DFT results

Compound  Case  Method  Remark  log10 of the equilibrium fractional coverage of the molecular (non-dissociated) precursor state at 250 °C, ignoring its reactions
bare (110) face of molybdenum  HfCl4 adsorbed on a full inhibitor layer of acetylacetone (enol) (bound by Hacac → C5H7O2* + ½ H2; 3.3 per nm²), less one molecule per cell,, 10 Pa gas pressure, 1.54 nm² cell  transition-state theory on rev-vdW-DF2//r2SCAN+rVV10  not checked against measurements; with estimated vibrations  -2.0
bare W(110)  tricarbonyl(trimethylenemethane)ruthenium adsorbed on a full inhibitor layer of acetylacetone (enol) (bound by Hacac → C5H7O2* + ½ H2; 2.7 per nm²), less one molecule per cell,, 1.48 nm² cell, gas at 10 Pa  transition-state theory on optB88-vdW//r2SCAN+rVV10  not checked against measurements; with estimated vibrations  0.0
amorphous HfO2 surface with an OH density of 6.7 nm⁻²  tris(dimethylamino)(methyl)silane adsorbed, 10 Pa gas pressure, 1.19 nm² cell  transition-state theory on ωB97M-V//r2SCAN+rVV10  not checked against measurements; one patch of a glass that a learned potential made  -4.6
NH2/NH-terminated amorphous Si3N4 (4.3 NH2/nm², 4.3 NH/nm²)  Mo(CO)6 adsorbed on a full inhibitor layer of acetic acid (bound by AcOH + NH2* → C2H3O2* + NH3; 4.3 per nm²), less one molecule per cell,, 10 Pa gas pressure, 1.16 nm² cell  transition-state theory on ωB97M-V//r2SCAN+rVV10  not checked against measurements; one patch of a glass that a learned potential made; the slab has a lower form; with estimated vibrations  -6.9
bare Ru(0001)  diethyl disulfide adsorbed, 1.01 nm² cell, gas at 10 Pa  transition-state theory on r2SCAN+rVV10  -  -4.3
clean (100)-oriented TiN surface  bis(tert-butylimido)bis(dimethylamido)molybdenum adsorbed on a full inhibitor layer of butylphosphonic acid (bound by BuPO3H2 → PC4H10O3* + ½ H2; 5.6 per nm²), less one molecule per cell,, 10 Pa gas pressure, 1.78 nm² cell  transition-state theory on r2SCAN+rVV10  not checked against measurements; with estimated vibrations  -9.8
amorphous SiO2 surface with an OH density of 4.1 nm⁻²  (benzene)(1,3-cyclohexadiene)ruthenium adsorbed on a full inhibitor layer of (dimethylamino)trimethylsilane (bound by SiMe3(NMe2) + H* → SiC3H9* + C2H7N; 2.8 per nm²), less one molecule per cell,, 10 Pa gas pressure, 1.45 nm² cell  transition-state theory on optB88-vdW//r2SCAN+rVV10  not checked against measurements; one patch of a glass that a learned potential made; the slab has a lower form; with estimated vibrations  -6.1
amorphous Al2O3 surface with an OH density of 7.2 nm⁻²  B2H6 adsorbed, 10 Pa gas pressure, 1.11 nm² cell  transition-state theory on rev-vdW-DF2//r2SCAN+rVV10  not checked against measurements; includes a surface proton's move; one patch of a glass that a learned potential made; the slab has a lower form  -7.3
bare (111) face of copper  isopropoxodimethylaluminium adsorbed on a full inhibitor layer of acetic acid (bound by AcOH → C2H3O2* + ½ H2; 6.7 per nm²), 10 Pa gas pressure, 1.48 nm² cell  transition-state theory on r2SCAN+rVV10  not checked against measurements; the inhibitors move aside, over an unknown barrier; with estimated vibrations  -7.0